DFT results

| Formula | Symmetry | Method | Remark | E_mix (ref. W2OF8 and Mo2OF8, both C2/m) [meV per atom] |
|---|---|---|---|---|
| MoWOF8 | Cm | vdW-DF-C09 | doubtful: the cells may be in different spin or electronic states, so their differences needn't come from the stated change | -25.16 |